Simulation summary

1. Y2InGaSe6 (P-6m2), at 2 GPa: GGA-PBEsol change in cell volume -2.941 %
2. HfS4Sn (P-3m1), at 0.5 gigapascals: PBE+D3(BJ) change in cell volume -1.524 %
3. scheelite strontium tungstate, at 10 gigapascals: GGA-PBEsol change in cell volume -10.35 %
4. Ga2MnO6Si (P-6m2), at 3 gigapascals: GGA-PBEsol change in cell volume -2.235 %
5. CaO6PbTi2 (P4mm), at 5 gigapascals: GGA-PBE change in cell volume -10.27 %
6. CaFe2HfO6 (R32), at 3 GPa: GGA-PBEsol change in cell volume -1.782 %
7. ordered Ga0.5Al0.5P (P-4m2), at 1.5 gigapascals: r²SCAN change in cell volume -1.607 %
8. CaMgSe8Te2 (I-4), at 8 gigapascals: GGA-PBEsol change in cell volume -11.06 %
9. Al2LaO6Y (P4/mmm), at 7.5 gigapascals: GGA-PBE change in cell volume -3.478 %
10. γ-CuTi, at 4 gigapascals: GGA-PBEsol change in cell volume -2.564 %
11. Co3Cu2Ni3 (R-3m), at 20 gigapascals: GGA-PBE change in cell volume -8.620 %
12. t-zirconia, at 7.5 gigapascals: GGA-PBEsol change in cell volume -3.558 %
13. K4Cd2CS2 (P4/mmm), at 1 GPa: GGA-PBE change in cell volume -4.774 %
14. K2NiF4-type calcium orthogermanate, at 15 gigapascals: GGA-PBEsol change in cell volume -8.060 %
15. HfO4V (P4/mmm), at 6 gigapascals: GGA-PBEsol change in cell volume -2.094 %
16. CuSn2ZnO4 (P4mm), at 1.5 GPa: r2SCAN+D3(BJ) change in cell volume -3.120 %
17. Hf2LaNaO6 (P4/mmm), at 3 gigapascals: GGA-PBE change in cell volume -1.709 %
18. Ge4Si5C3 (P3m1), at 4 GPa: r2SCAN+D3(BJ) change in cell volume -3.713 %
19. N2SnTi (R-3m), at 5 gigapascals: GGA-PBEsol change in cell volume -2.728 %
20. NiAuSi4 (P4/mmm), at 4.5 GPa: GGA-PBE change in cell volume -3.376 %
21. ordered BaZr0.5Ti0.5O3 (P4/mmm), at 16 gigapascals: DFT-LDA change in cell volume -7.176 %
22. CN2Sr6Te (P4/mmm), at 1.5 gigapascals: GGA-PBEsol change in cell volume -2.898 %
23. CuFeP (P-62m), at 6 gigapascals: GGA-PBE change in cell volume -3.732 %
24. ordered Ta0.75Nb0.25Ru (I4/mmm), at 8 gigapascals: GGA-PBE change in cell volume -3.051 %